compound	space group	system	method	remark	result
Aurivillius-phase SrBi2Ta2O9	Cmc21	Cd(Sr) center	r2SCAN	this charge state isn't settled	net atomic charge of Cd from Bader analysis, defect charge state +2 1.40 e
HfZrO4	P21	Cd on Zr's site, an ordered alloy	r2SCAN	this charge state isn't settled	net atomic charge of Cd from Bader analysis, defect charge state +1 1.40 e